compound  system  method  remark  ε(+/0) − E$_{v}$ [eV]  E$_{c}$ − ε(+/0) [eV]
CuAu-type In$_{0.5}$Ga$_{0.5}$As  arsenic–gallium divacancy, alloy with ordered site occupancy  DFT-HSE06  at or just beyond a band edge in HSE06  -0.01  0.63